Computed values

## wurtzite aluminum nitride (P63mc), Al self-interstitial, charge +3, Cs symmetry, local vibrational mode: the highest of 2, mostly of atoms other than the defect's Al
r2SCAN results
remark: may lie within the host's longitudinal optical band
mode localization by kinetic energy fraction on the more weakly participating of 2 Al neighbors 2.40 Å from the defect's Al: 0.03